Simulation summary

gas-phase reaction AlH(CH3O)(CH3) + CH3OH → AlH(CH3O)2 + CH4 by CCSD(T)//ωB97X-D3(BJ) → reaction enthalpy at 298 K -138.5 kJ/mol
gas-phase protolysis TaH3Cp2 + CH3SH → TaH2(CH3S)Cp2 + H2 by ωB97M-V//ωB97X-D3(BJ) (remark: this method missed its lab check on transition metals' reaction enthalpies) → reaction enthalpy at 298 K -43.9 kJ/mol, Gibbs energy of reaction at 100 °C and 1 bar -24.4 kJ/mol, Gibbs energy of reaction at 200 °C and 1 bar -19.1 kJ/mol, Gibbs energy of reaction at 300 °C and 1 bar -14.0 kJ/mol, Gibbs energy of reaction at 400 °C and 1 bar -9.0 kJ/mol
gas-phase formation of SiClF3 and TiCl3F from SiF4 and TiCl4 via ligand exchange by PBE0-D3(BJ)//ωB97X-D3(BJ) (remark: not checked against measurements) → reaction enthalpy at 298 K 29.4 kJ/mol
gas-phase reaction HfCp2Cl2 + Si(NH2)4 → Hf(NH2)Cp2Cl + SiCl(NH2)3, second reactant: a molecular model of an amino group; surface modeled: silicon nitride by r²SCAN-D4//ωB97X-D3(BJ) (remark: not checked against measurements) → reaction enthalpy at 298 K 50.6 kJ/mol
gas-phase reaction ZrF4 + H2O2 → Zr(OOH)F3 + HF by r²SCAN-D4//ωB97X-D3(BJ) (remark: the same calculation in ωB97M-V missed its lab check on transition metals' reaction enthalpies) → reaction enthalpy at 298 K 26.4 kJ/mol
gas-phase reaction BF2CH3 + HF → BF3 + CH4 by r²SCAN-D4//ωB97X-D3(BJ) → reaction enthalpy at 298 K -130.2 kJ/mol
gas-phase silylation Ni(dmap)2 + SiH2Cl2 → Ni(SiHCl2)(dmap) + Hdmap, Hdmap: 1-dimethylamino-2-propanol, dmap: 1-dimethylamino-2-propoxide by r²SCAN-D4//ωB97X-D3(BJ) (remark: not checked against measurements; a ground state's spin is unsure) → reaction enthalpy at 298 K 129.7 kJ/mol
gas-phase oxidative addition of SiH2Cl2 to CoH(PF3)3 to form CoH(SiH2Cl)Cl(PF3)3 by PW6B95-D3(BJ)//ωB97X-D3(BJ) (remark: the same calculation in ωB97M-V missed its lab check on transition metals' reaction enthalpies; an atom bridges the metal and another atom in the product) → reaction enthalpy at 298 K -50.7 kJ/mol
gas-phase formation of ScBrCl2 and BBr2Cl from ScCl3 and BBr3 via ligand exchange by ωB97M-V//ωB97X-D3(BJ) (remark: not checked against measurements) → reaction enthalpy at 298 K -12.1 kJ/mol, Gibbs energy of reaction at 100 °C and 1 bar -18.2 kJ/mol, Gibbs energy of reaction at 200 °C and 1 bar -19.8 kJ/mol, Gibbs energy of reaction at 300 °C and 1 bar -21.4 kJ/mol, Gibbs energy of reaction at 400 °C and 1 bar -22.9 kJ/mol
gas-phase oxidative addition Mo(EtCp)2 + Si2H6 → Mo(EtCp)2(SiH3)2 by PBE0-D3(BJ)//ωB97X-D3(BJ) (remark: the same calculation in ωB97M-V missed its lab check on transition metals' reaction enthalpies) → reaction enthalpy at 298 K -182.9 kJ/mol
gas-phase ligand exchange Ti(N(CH3)2)2Cl2 + SiH3N(CH3)2 → Ti(N(CH3)2)3Cl + SiH3Cl by PBE0-D3(BJ)//ωB97X-D3(BJ) (remark: not checked against measurements) → reaction enthalpy at 298 K 27.4 kJ/mol
GeH3 + CHF3 abstraction channel of the gas-phase GeH4 + CF3 reaction by ωB97M-V//ωB97X-D3(BJ) → reaction enthalpy at 298 K -90.4 kJ/mol, Gibbs energy of reaction at 100 °C and 1 bar -93.2 kJ/mol, Gibbs energy of reaction at 200 °C and 1 bar -93.9 kJ/mol, Gibbs energy of reaction at 300 °C and 1 bar -94.5 kJ/mol, Gibbs energy of reaction at 400 °C and 1 bar -95.0 kJ/mol